Simulation summary

Within PET-OMAD-S (machine-learned potential), Al3PAsSb (space group No. 156) is found to have a lowest zone-center optical phonon frequency (negative if imaginary) of 36.89 1/cm.
In2HfN3 (space group No. 164) was studied in DFT (PBEsol), where its lowest zone-center optical phonon frequency (negative if imaginary) equals 67.32 1/cm.
Rb2PdF6 (space group No. 164) was studied in HSE06 hybrid DFT, where its lowest zone-center optical phonon frequency (negative if imaginary) equals 56.24 1/cm.
MgLuAu2Zn2 (space group No. 164) was studied in DFT (PBEsol), where its lowest zone-center optical phonon frequency (negative if imaginary) equals 57.75 1/cm.
W2Pt (space group No. 140) (fixed W2Co cell) was studied in EAM (force field), where its lowest zone-center optical phonon frequency (negative if imaginary) equals 75.77 1/cm.
Sr4Br3Cl5 (space group Pm) (+1.8% shear strain between [100] and [010]) was studied in DFT (PBEsol), where its lowest zone-center optical phonon frequency (negative if imaginary) equals 29.14 1/cm, its average electronic part of the relative permittivity equals 3.000 and its long-wavelength index of refraction (isotropic average) equals 1.732.
Within DFT (PBEsol), high-temperature hexagonal BaAl2O4 (shear strain of +1.8% between the [1-100] and [0001] directions) is found to have a lowest zone-center optical phonon frequency (negative if imaginary) of 43.91 1/cm, an average electronic part of the relative permittivity of 3.072 and a long-wavelength index of refraction (isotropic average) of 1.753. Measurements on unstrained BaAl2O4 (P63) find a refractive index of 1.683 (at 589 nm).
BeCdSi2As4 (space group No. 82) (ε = -2.25% along [001], all other strain components zero) was studied in r2SCAN meta-GGA, where its lowest zone-center optical phonon frequency (negative if imaginary) equals 76.55 1/cm.
Within PET-OMat-S+D3(BJ) (machine-learned potential), Mn2CoAl (space group F-43m) (-1.5% biaxial strain in the (110) plane) is found to have a lowest zone-center optical phonon frequency (negative if imaginary) of 245.5 1/cm.
Ti2PtAg (space group No. 123) was studied in EAM (force field), where its lowest zone-center optical phonon frequency (negative if imaginary) equals 100.6 1/cm.
TaSi (space group No. 62) (+1% [001] uniaxial strain) was studied in HSE06 hybrid DFT, where its lowest zone-center optical phonon frequency (negative if imaginary) equals 99.54 1/cm.
W5Mo4 (space group I4/mmm) (at 5 GPa) was studied in EAM (force field), where its lowest zone-center optical phonon frequency (negative if imaginary) equals 115.1 1/cm.
RbPtO6I (space group No. 149) was studied in SevenNet-0 (machine-learned potential), where its lowest zone-center optical phonon frequency (negative if imaginary) equals 61.60 1/cm.
Within HSE06 hybrid DFT, CaRhSn5 (space group No. 123) is found to have a lowest zone-center optical phonon frequency (negative if imaginary) of 28.53 1/cm.
Within r2SCAN meta-GGA, Hf3Mo (space group Immm) is found to have a lowest zone-center optical phonon frequency (negative if imaginary) of 50.25 1/cm.
Within DFT (PBEsol), Ag2InAlSe4 (space group No. 82) is found to have a lowest zone-center optical phonon frequency (negative if imaginary) of 24.94 1/cm.